First-principles data

[r²SCAN] CsNb30C15O6 (C2/m): heat of formation = -0.95 eV per atom
[r2SCAN+U] Y2MgNiO6 (R-3): heat of formation = -2.81 eV per atom
[HSEsol] Cd2Zn4(NH2)3F9 (Pmn21): heat of formation = -1.53 eV per atom
[r²SCAN] Pb3Ru3O10 (Imm2): heat of formation = -1.25 eV per atom
[r²SCAN] MnPdHg (P2_1/m): heat of formation = -0.21 eV per atom
[r2SCANh] BaPdSe2 (Cmcm): heat of formation = -1.43 eV per atom
[r²SCAN] SrFeSi (P4/nmm), no spin: heat of formation = -0.20 eV per atom
[r2SCAN+rVV10] Bi2ZnV2O9 (Cmc21): heat of formation = -1.96 eV per atom
[r²SCAN] ZrTaS (P4/nmm): heat of formation = -1.13 eV per atom
[r²SCAN] Ba2WO5 (Pnma): heat of formation = -2.95 eV per atom
[r2SCAN+rVV10] NaCu3S2 (Fd-3m): heat of formation = -0.48 eV per atom
[LDA] Li8Hf7N12 (C2/m): heat of formation = -1.62 eV per atom
[r²SCAN] Na3Sc8Zr3S16 (R3m): heat of formation = -2.03 eV per atom
[r²SCAN] Zr3AsN3 (C2/m): heat of formation = -1.66 eV per atom
[r²SCAN] Sr10Ca2Ga4Al10O32Te (I-4): heat of formation = -3.04 eV per atom
[r2SCANh] Sr5Ir2O9 (P321): heat of formation = -2.28 eV per atom
[optB86b-vdW] Sb3SeBr7 (P3m1): heat of formation = -0.54 eV per atom
[r²SCAN] BaPdAs (P63/mmc): heat of formation = -1.07 eV per atom
[r²SCAN] Be2PN3 (Cc): heat of formation = -1.17 eV per atom
[r²SCAN] Rh2InPb3 (Fmm2): heat of formation = -0.18 eV per atom
[r²SCAN] verneite (Na2Ca3Al2F14): heat of formation = -3.89 eV per atom
[r2SCAN+rVV10] HfTaGa6 (P4/mmm): heat of formation = -0.34 eV per atom
[r²SCAN] ThFe5 (P6/mmm): heat of formation = 0.02 eV per atom
[r²SCAN] KZr2Au3Ga3 (P-6m2): heat of formation = -0.56 eV per atom